Simulation summary

At the RPBE level, B at the (21-31) twin boundary in hcp Ru (one solute atom per 0.93 nm²) (remark: only its sign in r2SCAN was checked against measurements) shows a Rice-Wang change in the work of separation per solute atom (negative if embrittling) (solute at its most stable site on either fracture surface) of 0.55 eV. According to PBEsol, the Σ3 (112)[1-10] symmetric tilt CSL boundary in CsCl-type IrAl with Al substituted by Cl (one solute atom per 0.88 nm²) (remark: not checked against measurements) has a Rice-Wang change in the work of separation per solute atom (negative if embrittling) (solute at its most stable site on either fracture surface) of -3.65 eV. According to PBEsol, H at the coherent interface of Ir(111) with Ru(0001) (one solute atom per 0.77 nm², matched at 1:1 surface cells, rotated by 0°, Ru strained by 0.5% and 0.5%) (remark: the same calculation in r2SCAN missed its lab check; an idealized interface, with no sites tried inside the Ru; the conductor would break within itself first) has a Rice-Wang change in the work of separation per solute atom (negative if embrittling) (solute on the Ru fracture surface) of -1.29 eV. At the r2SCAN level, B at the Σ7 (321)[-111] STGB of bcc W (one solute atom per 0.94 nm²) (remark: only its sign was checked against measurements) shows a Rice-Wang change in the work of separation per solute atom (negative if embrittling) (solute left where the cleavage finds it) of 0.83 eV and a change in the work of separation per area (solute left where the cleavage finds it) of 0.14 J/m². According to PBEsol, aluminum at the coincidence-lattice interface of ruthenium (0001) with the nitrogen-terminated (111) face of TiN (one solute atom per 1.01 nm², matched at 16:13 surface cells, rotated by 13.9°, TiN strained by 0.3% and 0.3%) (remark: the same calculation in r2SCAN missed its lab check; an idealized interface, with no sites tried inside the TiN) has a Rice-Wang change in the work of separation per solute atom (negative if embrittling) (solute on the Ru fracture surface) of -0.09 eV. According to PBEsol, Nb at the Σ17 (530)[001] symmetric tilt grain boundary in bcc Mo (one solute atom per 0.87 nm²) (remark: only its sign in r2SCAN was checked against measurements) has a Rice-Wang change in the work of separation per solute atom (negative if embrittling) (solute at its most stable site on either fracture surface) of -0.02 eV. At the RPBE level, O solute atom in the Σ9 (221)/[1-10] symmetric tilt GB of face-centred cubic Ir (one solute atom per 0.89 nm²) (remark: only its sign in r2SCAN was checked against measurements) shows a Rice-Wang change in the work of separation per solute atom (negative if embrittling) (solute left where the cleavage finds it) of -2.80 eV. According to RPBE, interstitial B at the metastable form of the coincidence interface of Al-terminated θ-CuAl2(001) with Ta-terminated WC-type TaN(0001) (one solute atom per 1.08 nm², matched at 3:15 surface cells, rotated by 15°, TaN strained by 0.1% and -3.7%) (remark: the same calculation in r2SCAN missed its lab check; an idealized interface, with no sites tried inside the TaN; the clean interface may be only metastable; the fracture surfaces are metastable; the conductor would break within itself first) has a Rice-Wang change in the work of separation per solute atom (negative if embrittling) (solute on the CuAl2 fracture surface) of 0.59 eV. At the RPBE level, Ti at the coincidence interface of Cu(111) with Si-terminated 3C-SiC(111) (one solute atom per 0.72 nm², matched at 13:9 surface cells, rotated by 13.9°, SiC strained by -1.4% and -1.4%) (remark: the same calculation in r2SCAN missed its lab check; an idealized interface, with no sites tried inside the SiC; the conductor would break within itself first; includes a transfer of charge that parted faces wouldn't have) shows a Rice-Wang change in the work of separation per solute atom (negative if embrittling) (solute on the SiC fracture surface) of 0.56 eV. According to r2SCAN, interstitial H at the coincidence interface of Al3Sc(111) with Si-terminated 3C-SiC(111) (one solute atom per 1.16 nm², matched at 4:13 surface cells, rotated by 13.9°, SiC strained by 4.1% and 4.1%) (remark: this method missed its lab check; an idealized interface, with no sites tried inside the SiC; the conductor would break within itself first; includes a transfer of charge that parted faces wouldn't have) has a Rice-Wang change in the work of separation per solute atom (negative if embrittling) (solute on the SiC fracture surface) of -1.30 eV and a change in the work of separation per area (solute on the SiC fracture surface) of -0.18 J/m². According to RPBE, substitutional Mn at the Rh site of the Σ5 (310)[001] symmetric tilt grain boundary in CsCl-type RhAl (one solute atom per 0.84 nm²) (remark: not checked against measurements) has a Rice-Wang change in the work of separation per solute atom (negative if embrittling) (solute at its most stable site on either fracture surface) of -0.89 eV. At the PBEsol level, Cu substituting for Co at the coincidence interface of Si-terminated CoSi2(111) with N-terminated WC-type TaN(0001) (one solute atom per 0.86 nm², matched at 7:12 surface cells, rotated by 10.9°, TaN strained by -2.2% and -2.2%) (remark: the same calculation in r2SCAN missed its lab check; an idealized interface, with no sites tried inside the TaN; a lower structure may exist; the clean interface may be only metastable; the conductor would break within itself first; the fracture surfaces are metastable) shows a Rice-Wang change in the work of separation per solute atom (negative if embrittling) (solute on the CoSi2 fracture surface) of -0.35 eV. According to r2SCAN, tungsten at the coincidence-lattice interface of molybdenum (110) with the nitrogen-terminated (111) face of TiN (one solute atom per 0.98 nm², matched at 14:13 surface cells, rotated by 0.8°, TiN strained by 0.2% and -2.7%) (remark: this method missed its lab check; an idealized interface, with no sites tried inside the TiN; the fracture surfaces are metastable) has a Rice-Wang change in the work of separation per solute atom (negative if embrittling) (solute on the Mo fracture surface) of 0.00 eV and a change in the work of separation per area (solute on the Mo fracture surface) of 0.00 J/m². According to RPBE, Mn at the Σ19(331)[1-10] STGB in fcc Cu (one solute atom per 1.11 nm²) (remark: only its sign in r2SCAN was checked against measurements) has a Rice-Wang change in the work of separation per solute atom (negative if embrittling) (solute at its most stable site on either fracture surface) of 0.19 eV. At the RPBE level, Cu solute atom in the Σ9 (221)/[1-10] symmetric tilt GB of face-centred cubic Al (one solute atom per 0.96 nm²) (remark: only its sign in r2SCAN was checked against measurements) shows a Rice-Wang change in the work of separation per solute atom (negative if embrittling) (solute at its most stable site on either fracture surface) of 0.12 eV. At the RPBE level, S substituting for Si at the Σ5 (210)[001] symmetric tilt grain boundary in fluorite NiSi2 (one solute atom per 1.30 nm²) (remark: not checked against measurements; the cut leaves faces that lie above the crystal's plain ones) shows a Rice-Wang change in the work of separation per solute atom (negative if embrittling) (solute at its most stable site on either fracture surface) of -1.61 eV.